DFT results

| crystal | symmetry | system | theory | average nearest-neighbor outward relaxation at the defect site [Å] | maximum atomic displacement in the host lattice [Å] |
|---|---|---|---|---|---|
| Al1 Ga1 In1 N3 | Cm | neutral Al-site vacancy (VAl) (site 1 of 2), 24-atom supercell | GGA-PBE | 0.296 | 0.383 |
| FeB-type HfSi | - | neutral Si-site vacancy (VSi), 32-atom supercell | GGA-PBE | -0.027 | 0.111 |